Calculated properties

Ruddlesden-Popper SnBa$_2$O$_4$ by DFT-HSE06 → calculated E$_g$^dir 4.72 eV
monoclinic Ta$_3$K$_2$Cl$_9$ (space group C2/m) by DFT-HSE06 → calculated E$_g$^dir 1.93 eV, calculated band gap including spin-orbit coupling 1.80 eV
orthorhombic Mg$_3$K$_2$H$_8$ (space group Cmmm) by DFT-HSE06 → calculated E$_g$^dir 4.85 eV
monoclinic ZnC$_5$PO$_3$NH$_6$Cl$_2$ (space group P2$_1$/c) by r2SCAN+D4 → calculated E$_g$^dir 3.35 eV
trigonal CdAgNaSe$_2$ (space group P3m1) by DFT-HSE06 → calculated E$_g$^dir 0.74 eV
tetragonal Tl$_2$TeBr$_4$ (space group I4/mmm) by DFT-HSE06 → calculated E$_g$^dir 2.31 eV
hexagonal Sr$_3$SbBO$_3$ (space group P6$_3$/mmc) by DFT-HSE06 → calculated E$_g$^dir 3.03 eV
monoclinic V$_4$Sr$_4$O$_{11}$ (space group Pm) by r2SCAN+U → calculated E$_g$^dir 0.43 eV